DFT results

Sn4GeSe10 [C2/m], sheet, number of layers: 2 by HSE03 → valence band maximum below the vacuum level 6.33 eV
Zr3VN (zirconium vanadium nitride) [C2/m] by r²SCAN → formation energy from the elements -0.70 eV per atom
Mn3FeB2C2 [Pm] by r²SCAN+rVV10 → net magnetic moment μ 1.41 μB per atom
La2RhNi3Si4 (lanthanum rhodium nickel silicide) [P-4m2], point defect Va_Si⁰ (site 1 of 3), 30 atoms per supercell by r²SCAN → near-Fermi-level density of states (DOS, window half-width ≈ 0.4 eV) 0.592 states/eV per atom
In3GaAl4As8 (indium gallium aluminum arsenide) [Pm], point defect Va_As⁰ (site 8 of 8), 32-atom cell, chemical potentials of the pure elements by PET-OMat-S (machine-learned potential) → defect formation energy 2.53 eV
HfSeH2 [R-3m] by GGA-PBEsol → harmonic average of the effective mass of holes over crystal directions 0.701 mₑ
TaVRh6 intermetallic [P4/mmm], neutral vanadium on the Ta site, 32-atom cell, chemical potentials of the pure elements by HSE (remark: doubtful: it includes the strain energy of another functional's geometry) → defect formation energy 1.31 eV
ScZrTi2P2 (scandium zirconium titanium phosphide) [I4mm] by AM05 → near-Fermi-level density of states (DOS, window half-width ≈ 0.4 eV) 0.746 states/eV per atom